DFT results

| crystal | symmetry | case | theory | remark | ⁴⁷Ti isotropic hyperfine coupling constant [MHz] |
|---|---|---|---|---|---|
| rutile TiO2 | P42/mnm | Tc on Ti's site, charge -2, spin 3/2, about Cs symmetry, nucleus: Ti with 6 O at 2.00 to 2.03 Å, 3.58 Å from the atom with the most spin | r2SCAN on HSE06 geometries | hardly checked against measurements for such a metal; this charge is never the stable one; much of the isotropic part may be the PAW potential's error; the orbital term is left out, and may be large; in a test radical the isotropic part was over 25% off the all-electron value | 2.29 |